[PET-OMat-S (machine-learned potential)] orthorhombic Co3IrSi2 in No. 26, neutral cobalt antisite on the iridium site, pure-element reservoirs, 24-atom supercell: formation energy = 0.10 eV
[SG4] orthorhombic Ca2PdPt3Si4 in No. 21, neutral palladium antisite on the calcium site, pure-element reservoirs, 30-atom supercell (remark: doubtful: it includes the strain energy of another functional's geometry): formation energy = 2.71 eV
[r²SCAN-L] monoclinic AlAs2B6P5 in No. 8, neutral aluminum antisite on the phosphorus site (site 2 of 5), pure-element reservoirs, 42-atom supercell (remark: doubtful: it includes the strain energy of another functional's geometry): formation energy = 1.59 eV
[r2SCAN meta-GGA] CsSc3Cu2Te6 in C2/m, neutral Sc vacancy (7-fold site), 36-atom cell, from the pure elements (remark: doubtful): formation energy = 4.70 eV
[MACE-MPA-0 (machine-learned potential)] cubic Mn4VZr in No. 216, neutral vacancy on the manganese sublattice, pure-element reservoirs, 24-atom supercell: formation energy = 2.05 eV
[PET-OMat-S (machine-learned potential)] IrRhNiAl3 in P3m1, neutral Ir vacancy, 36-atom cell, from the pure elements: formation energy = 1.68 eV
[r2SCAN meta-GGA] hexagonal GaPdSc in No. 187, neutral vacancy on the palladium sublattice, pure-element reservoirs, 36-atom supercell (remark: doubtful): formation energy = 2.14 eV
[r²SCAN+D4] monoclinic ordered Cd0.8Zn0.2S0.8Se0.2 in No. 8, neutral vacancy on the cadmium sublattice (site 3 of 4), pure-element reservoirs, 30-atom supercell (remark: doubtful): formation energy = 4.43 eV